Simulation summary

Formula; Symmetry; Case; Method; Remark; Result
V2Pd3Pt3; Fmmm; -; OFR2; -; "density of electronic states g(E) within roughly 0.2 eV on either side of the Fermi level 0.970 states/eV per atom; degree of spin polarisation around E_F 73.37 %; maximum atom-resolved spin moment 1.423 μB"
Ti4PbC2Se; P-6m2; on the lattice of Zr4PbC2Se; HSE; -; density of electronic states g(E) within roughly 0.2 eV on either side of the Fermi level 0.410 states/eV per atom
MoRuCo; P21/m; -; HSEsol; -; density of electronic states g(E) within roughly 0.2 eV on either side of the Fermi level 0.672 states/eV per atom
intermetallic Ti3Fe4Ga; P4/mmm, no. 123; (001)-plane biaxial strain: +4.5%, cell clamped out of plane; AM05; doubtful; density of electronic states g(E) within roughly 0.2 eV on either side of the Fermi level 0.886 states/eV per atom